First-principles data

| crystal | theory | remark | result |
|---|---|---|---|
| Ba0.7Al0.3O1.15 on GaN | r²SCAN with hybrid band edges | a learned potential made the glass; this method missed its lab check | valence band offset ΔE_v (positive if lower in Ba0.7Al0.3O1.15) 0.314 eV |
| HfB2(0001) contact on BaMg2Bi2(0001) | r²SCAN+rVV10 with HSE06 band edges | this method failed a lab check: a barrier's change between two metals on one substrate | Schottky barrier Φ_p 0.55 eV |